Computed values

PBEsol on HSE06 geometries predicts that Ga-site W (WGa) in GaP (charge +1, spin 1, about Td symmetry, nucleus: P with 1 W at 2.36 Å and 3 Ga at 2.40 Å, 2.36 Å from the atom with the most spin, mean of 4 alike) has a spin density integrated over the atom's Voronoi cell of 0.045 electrons. DFT (r2SCAN) predicts that a Zn atom (bonded to 4 O; 2.85 Å from the defect) at an O vacancy with one H 2.2 Å away (charge -1; as H on metal; the missing O was bonded to 1 In and 3 Zn; the metals nearest to the vacant site are Zn at 1.6 Å, In at 1.9 Å, Zn at 2.1 Å, Zn at 2.2 Å and Zn at 3.2 Å) in amorphous oxide of In and Zn in the atomic ratio 1:3 (remark: not checked against measurements; a learned potential made the glass; the structure isn't a minimum in HSE06; it may ionize in a larger cell; metals trap two of the electrons, and in HSE06 such forms are almost never as stable as charge +1; without the cell's charged background, about 0.2 eV higher per unit of positive charge; with the core hole its sign may differ) has a ΔEB(Zn 1s, initial state) with respect to the pristine-film Zn average of 0.18 eV and a Zn 1s binding energy shift without final-state effects, relative to the same atom in the absence of the defect of -0.07 eV.